Simulation summary

Formula & Symmetry & System & Method & Theoretical Eg [eV] & expt. \\
\hline
NiCu3Ag2 & P-3m1, No. 164 & uniaxial strain ε = +2% along [0001] & HSE & 0.00 & - \\
ZrMnCoGe & F-43m & - & r2SCAN+rVV10 & 0.32 & - \\
NbWSiC3 & P3m1 & - & LDA & 0.00 & - \\
K3TlIn2I6 & Cm, No. 8 & - & HSE & 3.13 & - \\
RbK2TlBr4 & P2/m, No. 10 & +1.2% equibiaxial strain in (001) & RS-DDH+SOC & 5.72 & - \\
K3F2Br & Immm & +4.5% uniaxial strain along [100], other dimensions held & DD-r2SCANH & 8.35 & - \\
K2YSbTe4 & P2/m, No. 10 & - & revPBE0 & 2.37 & - \\
Fr2Tl2I3Br & Pm, No. 6 & uniaxial strain ε = -2% along [001] & mTASK & 5.37 & - \\
IrPtSi & F-43m, No. 216 & - & GGA-PBEsol & 0.00 & - \\
In3Al3Sb2As4 & P3m1 & - & HSE & 0.83 & - \\
Mg3HgS4 & P-43m & +3% biaxial strain in the (110) plane & EV93 & 2.22 & - \\
Mg2AuAg & Fm-3m, No. 225 & - & HSEsol+SOC & 0.00 & - \\
Ni3AgAu2In6 & R-3, No. 148 & - & optB86b-vdW & 0.00 & - \\
magnesium boronitride & P4/mmm, No. 123 & -0.8% equibiaxial strain in (001) & r²SCAN & 0.71 & - \\
CaZn3SeTe3 & R3m, No. 160 & - & HSE & 2.23 & - \\
ZnGa2SeS3 & Cm, No. 8 & - & LDA (VWN) & 1.42 & - \\
CdZnS2 & P-4m2 & at 1.5 GPa & HSE & 2.63 & - \\
Cs2SnCl2I2 & I4/mmm, No. 139 & -0.8% equibiaxial strain in (100) & HISS+SOC & 2.07 & unstrained Cs2SnCl2I2 (I4/mmm): optical gap 2.62 eV (powder, diffuse reflectance) \\
cubic niobium stannide & - & uniaxial strain ε = +0.8% along [001] & GGA-PBEsol & 0.00 & unstrained Nb3Sn (A15, Pm-3n): band gap 0 eV (a metal, no gap) \\
CsKAg2ZrS4 & P2, No. 3 & - & LDA & 1.66 & - \\
pyrite-type stannic oxide & - & uniaxial strain ε = -0.5% along [111] & r²SCAN & 1.61 & SnO2 (P42/mnm): band gap 3.5 eV (n-type electrode) \\
Sc3CoAl3Si2 & P-62m, No. 189 & - & HSE12s & 0.00 & - \\
Na4BaBi2 & R-3m, No. 166 & - & GW (G₀W₀@PBEsol) & 0.63 & - \\
ordered MgSe0.75Te0.25 & Cm, No. 8 & - & GGA-PBEsol & 1.95 & - \\